We ran DFT (r2SCAN) on the point defect Ni(Ag) (next to 9 Ag and 3 Cu) in Ag2Cu5Al5 intermetallic (P3m1, No. 156) (sublattice concentration 1/8) and found that its density of states within about 0.4 eV of the Fermi level is 0.321 states/eV per atom. We ran r²SCAN+SOC on Ag substituting for Pd (13-fold site) in Pd3B (Pnma) (1 in 24) and found that its density of states within about 0.4 eV of the Fermi level is 0.355 states/eV per atom. We ran DFT-PBEsol on the point defect V(N)[0] (7-fold site) in zirconium titanium niobium nitride (Zr2TiNbN4) (P-6m2, No. 187) (72-atom supercell) and found that its density of states within about 0.4 eV of the Fermi level is 0.356 states/eV per atom. When the point defect V(Zr)[0] (site 1 of 3) in Zr5Cu3 intermetallic (P4/mmm, No. 123) (32-atom supercell) is calculated with DFT (r2SCAN), the density of states within about 0.4 eV of the Fermi level is 0.799 states/eV per atom. We ran HISS on the point defect Ir(Ni) in L12 trinickel silicide (sublattice concentration 1/24) and found that its density of states within about 0.4 eV of the Fermi level is 0.401 states/eV per atom. When the point defect Ba(Si)[0] in trigonal barium silicide (P-3m1, No. 164) (54-atom supercell) is calculated with AM05, the density of states within about 0.4 eV of the Fermi level is 0.363 states/eV per atom. We ran DFT (r2SCAN) on CaLa3In12 (P4/mmm) and found that its density of states within about 0.4 eV of the Fermi level is 0.481 states/eV per atom. When a neutral B interstitial in Zr4RhCo (I422) (24-atom cell) is calculated with r²SCAN+SOC, the density of states within about 0.4 eV of the Fermi level is 0.996 states/eV per atom.